Simulation summary

The band of the skeletal bend at Si bonded to C, two N and O (mixed with the skeletal bend at N bonded to two C and Si; 2 modes per cell) at the reacting site after the step O-H* + SiMe2(NMe2)2 → O-SiMe(NMe2)2* + CH4 on a-SiO<sub>2</sub> with 4.1 surface OH sites per nm² (A<sub>cell</sub> = 1.5 nm²) was studied in r2SCAN+rVV10 (remark: not checked against measurements; one small patch, and a learned potential made the glass; the product may have lower forms), where its infrared intensity (per cell, field normal to the surface) equals 8.3 km/mol.

The band of the bend of CH bonded to two C and Ru (mixed with the bend of NH bonded to C and Ru; the 3rd highest in wavenumber of 7 such; one mode per cell) at the reacting site after the step aniline → NHPh* + H* (aniline dissociates at a bond to H) on Ru(0001) (clean) (A<sub>cell</sub> = 1.0 nm²) was studied in DFT-PBEsol (remark: not checked against measurements; the product may have lower forms), where its infrared intensity (per cell, field normal to the surface) equals 0.5 km/mol.

The band of the bend of SiH bonded to three Si (4 modes per cell) at the reacting site after the step SnH4(g) → SnH3* + H* (at two bonded surface atoms (bare Si and bare Si)) on Si(110) slab with H atoms on the remaining surface sites (A<sub>cell</sub> = 1.3 nm²) was studied in DFT-PBEsol (remark: not checked against measurements; the product may have lower forms; rough, from few k-points), where its infrared intensity (per cell, summed over both in-plane directions) equals 1000 km/mol.

The band of the umbrella of CH3 bonded to O (2 modes per cell) at the reacting site after the step N-H* + SiPh(OMe)3 → N-SiPh(OMe)2* + MeOH on β-Si<sub>3</sub>N<sub>4</sub>(0001) covered with NH<sub>2</sub> (6.0 nm⁻²) and NH (6.0 nm⁻²) (A<sub>cell</sub> = 1.5 nm²) was studied in rev-vdW-DF2 (remark: not checked against measurements; the product may have lower forms), where its infrared intensity (per cell, field normal to the surface) equals 1.3 km/mol.

The band of the skeletal bend at C bonded to three C and N (mixed with the rock of CH3 bonded to C; the highest in wavenumber of 3 such; one mode per cell) at the reacting site before the step O-SiH2(NHtBu)* + H2O → O-SiH2(OH)* + tBuNH2 (earlier: SiH2(NHtBu)2 binds at O-H and loses NHtBu as tBuNH2) on a-InGaZnO<sub>4</sub> with 6.9 surface OH sites per nm² (A<sub>cell</sub> = 1.2 nm²) was studied in r2SCAN+rVV10 (remark: not checked against measurements; one small patch, and a learned potential made the glass), where its infrared intensity (per cell, field normal to the surface) equals 0.0 km/mol.

Within DFT-PBEsol, the band of the symmetric Si-C stretch of CH3 bonded to Si (one mode per cell) at the reacting site after the step O-H* + SiMe3(NMe2) → O-SiMe3* + HNMe2 on hydroxyl-covered (0001) facet of hexagonal-phase La<sub>2</sub>O<sub>3</sub> (10.0 OH/nm²) (A<sub>cell</sub> = 1.2 nm²) (remark: not checked against measurements; one of several forms of this termination; the product may have lower forms; rough, from few k-points) is found to have an infrared intensity (per cell, summed over both in-plane directions) of 4.1 km/mol.